Simulation summary

Within r²SCAN, an isolated Ru solute atom in fct CoPt (remark: it replaces Co) is found to have a heat of solution at saturation of 0.50 eV, a change of volume of 3.8 Å³ per solute atom and a solute moment of 1.4 μB. Within r²SCAN, an isolated Mo solute atom in FeCo<sub>3</sub> (space group #225) (remark: it replaces Fe) is found to have a heat of solution at saturation of 1.04 eV and a change of volume of 3.5 Å³ per solute atom.